DFT results

HgSnBi2 in R-3m / r2SCAN+rVV10 / minimum mercury–bismuth bond distance d_min 3.09 Å / minimum tin–bismuth bond distance d_min 3.11 Å
K2CaTa2O7 in I4/mmm / r2SCAN / minimum tantalum–oxygen bond distance d_min 1.86 Å / minimum calcium–oxygen bond distance d_min 2.70 Å / minimum potassium–oxygen bond distance d_min 2.73 Å
Ba3Ta6Si4O26 in No. 189 / r2SCAN / shear modulus 82.5 GPa / elastic modulus 199 GPa / ν 0.20 / density 6.15 g/cm^3 / bulk modulus B 110 GPa / Ranganathan–Ostoja-Starzewski anisotropy index 0.34
Mg2CdZn2Te5 in I-4m2 / GW (G0W0 from r2SCAN) / calculated band gap 2.70 eV